First-principles data

compound & space group & method & mean atoms-in-molecules (AIM) charge on Dy [e] & mean atoms-in-molecules (AIM) charge on Co [e] & mean atoms-in-molecules (AIM) charge on In [e] \\
\hline
In5CoDy & P4/mmm, tetragonal & r²SCAN & 1.35 & -0.49 & -0.17 \\